Compound  Symmetry  System  Functional  Result
rhombohedral Al₄C₃  -  +2.4% uniaxial strain along [0001]  LDA  strain energy E_s 7.133 meV atom⁻¹; longitudinal stress in uniaxial tension (+) or compression (−) 8.335 GPa
zinc-blende AlP  F4̄3m  +2% uniaxial strain along [111], other dimensions held  GGA-PBEsol  strain energy E_s 4.073 meV atom⁻¹; longitudinal stress in uniaxial tension (+) or compression (−) 3.223 GPa
OsO2  P42/mnm  -1.5% biaxial strain in the (110) plane  PET-OMat-S (machine-learned potential)  strain energy E_s 10.77 meV atom⁻¹; direction-averaged in-plane stress σ_ip (positive for tension) -10.70 GPa
hexagonal LiBC  P6₃/mmc  +0.5% uniaxial strain along [1-100]  GGA-PBE  strain energy E_s 0.328 meV atom⁻¹; longitudinal stress in uniaxial tension (+) or compression (−) 3.093 GPa
rock-salt LiCl  -  +3% biaxial strain in the (110) plane, other dimensions held  LDA  strain energy E_s 8.254 meV atom⁻¹; direction-averaged in-plane stress σ_ip (positive for tension) 2.671 GPa
tetragonal ZnSr₂N₂  I4/mmm  +1.5% biaxial strain in the (001) plane  PET-MAD-S 1.6 (machine-learned potential)  strain energy E_s 3.606 meV atom⁻¹; direction-averaged in-plane stress σ_ip (positive for tension) 1.969 GPa
rhombohedral GaBAs₂  R3m  -1.5% biaxial strain in the (0001) plane  PBE+D4  strain energy E_s 5.548 meV atom⁻¹; direction-averaged in-plane stress σ_ip (positive for tension) -3.228 GPa
tetragonal GaBP₂  P4̄m2  -1.5% biaxial strain in the (001) plane  PET-MAD-S 1.6 (machine-learned potential)  strain energy E_s 5.089 meV atom⁻¹; direction-averaged in-plane stress σ_ip (positive for tension) -3.561 GPa
TiN  -  +2% uniaxial strain along [111]  SevenNet-l3i5 (machine-learned potential)  strain energy E_s 3.983 meV atom⁻¹; longitudinal stress in uniaxial tension (+) or compression (−) 6.763 GPa
B3 BeSe  -  -2.25% biaxial strain in the (001) plane, other dimensions held  PET-MAD-S 1.6 (machine-learned potential)  strain energy E_s 10.17 meV atom⁻¹; direction-averaged in-plane stress σ_ip (positive for tension) -4.458 GPa
AlAs  -  -1.6% uniaxial strain along [001]  revPBE  strain energy E_s 1.377 meV atom⁻¹; longitudinal stress in uniaxial tension (+) or compression (−) -1.133 GPa
cubic TaKO₃  Pm3̄m  -3.6% biaxial strain in the (001) plane  GGA-PBEsol  strain energy E_s 60.24 meV atom⁻¹; direction-averaged in-plane stress σ_ip (positive for tension) -22.64 GPa
diamond (C)  -  -0.8% biaxial strain in the (001) plane  LCBOP (force field)  strain energy E_s 2.663 meV atom⁻¹; direction-averaged in-plane stress σ_ip (positive for tension) -9.492 GPa
rhombohedral GeC  R3̄m  +1.2% biaxial strain in the (0001) plane  MACE-MPA-0 (machine-learned potential)  strain energy E_s 4.390 meV atom⁻¹; direction-averaged in-plane stress σ_ip (positive for tension) 4.455 GPa
RbYS2  R-3m  -3% biaxial strain in the (0001) plane  PET-OMat-S (machine-learned potential)  strain energy E_s 15.17 meV atom⁻¹; direction-averaged in-plane stress σ_ip (positive for tension) -3.050 GPa
AlSb  -  +3% biaxial strain in the (110) plane  GGA-PBE  strain energy E_s 16.98 meV atom⁻¹; direction-averaged in-plane stress σ_ip (positive for tension) 2.912 GPa
Hf2Ge  I4/mcm  -2.4% biaxial strain in the (001) plane  PET-OMAD-S (machine-learned potential)  strain energy E_s 14.49 meV atom⁻¹; direction-averaged in-plane stress σ_ip (positive for tension) -5.234 GPa
wurtzite GaN  P63mc  +1.6% biaxial strain in the (11-20) plane  Stillinger-Weber (force field)  strain energy E_s 7.027 meV atom⁻¹; direction-averaged in-plane stress σ_ip (positive for tension) 6.052 GPa
tetragonal AlInP₂  P4̄m2  +1.6% biaxial strain in the (100) plane  PET-OMat-S (machine-learned potential)  strain energy E_s 5.299 meV atom⁻¹; direction-averaged in-plane stress σ_ip (positive for tension) 2.239 GPa
fluorite CdF2  Fm-3m  +0.8% biaxial strain in the (001) plane  GGA-PBEsol  strain energy E_s 0.979 meV atom⁻¹; direction-averaged in-plane stress σ_ip (positive for tension) 1.544 GPa
MgO  -  -1% biaxial strain in the (001) plane  vdW-DF-cx  strain energy E_s 1.899 meV atom⁻¹; direction-averaged in-plane stress σ_ip (positive for tension) -3.386 GPa
hexagonal VB₂  -  +0.75% uniaxial strain along [11-20]  PET-OMAD-S (machine-learned potential)  strain energy E_s 0.853 meV atom⁻¹; longitudinal stress in uniaxial tension (+) or compression (−) 4.597 GPa
rutile SnO₂  P4₂/mnm  -0.5% uniaxial strain along [001]  GGA-PBEsol  strain energy E_s 0.304 meV atom⁻¹; longitudinal stress in uniaxial tension (+) or compression (−) -1.512 GPa
zinc-blende SnGe  -  +0.8% biaxial strain in the (001) plane  GFN1-xTB (tight binding)  strain energy E_s 0.806 meV atom⁻¹; direction-averaged in-plane stress σ_ip (positive for tension) 0.543 GPa
wurtzite ZnS  -  +0.8% uniaxial strain along [0001]  Stillinger-Weber (force field)  strain energy E_s 0.237 meV atom⁻¹; longitudinal stress in uniaxial tension (+) or compression (−) 0.489 GPa
antifluorite Na₂Te  -  +1.6% uniaxial strain along [110], other dimensions held  GGA-PBEsol  strain energy E_s 0.687 meV atom⁻¹; longitudinal stress in uniaxial tension (+) or compression (−) 0.569 GPa
tetragonal AlGaN₂  P4/mmm  +2.4% biaxial strain in the (001) plane, other dimensions held  PBEsol+D3  strain energy E_s 17.12 meV atom⁻¹; direction-averaged in-plane stress σ_ip (positive for tension) 11.96 GPa
orthorhombic MoTiN₂  Imm2  -1.6% biaxial strain in the (001) plane  PET-MAD-S 1.6 (machine-learned potential)  strain energy E_s 9.838 meV atom⁻¹; direction-averaged in-plane stress σ_ip (positive for tension) -10.14 GPa
cubic BaF₂  -  -1% biaxial strain in the (111) plane  PET-OMat-S (machine-learned potential)  strain energy E_s 1.183 meV atom⁻¹; direction-averaged in-plane stress σ_ip (positive for tension) -0.948 GPa
α-Sn  -  +0.8% biaxial strain in the (110) plane  GFN1-xTB (tight binding)  strain energy E_s 1.409 meV atom⁻¹; direction-averaged in-plane stress σ_ip (positive for tension) 0.775 GPa
Be2C  Fm-3m  +1.6% biaxial strain in the (001) plane, other dimensions held  GGA-PBEsol  strain energy E_s 5.340 meV atom⁻¹; direction-averaged in-plane stress σ_ip (positive for tension) 9.034 GPa
blue gold (In₂Au)  -  +2% uniaxial strain along [110], other dimensions held  PET-MAD-S 1.6 (machine-learned potential)  strain energy E_s 2.299 meV atom⁻¹; longitudinal stress in uniaxial tension (+) or compression (−) 1.543 GPa